BaMn2O4 (P21/m, monoclinic)
functional: PBEsol+DMFT at 600 K with no U on the anions, paramagnetic, at long wavelengths
long-wave refractive index by DMFT: 2.186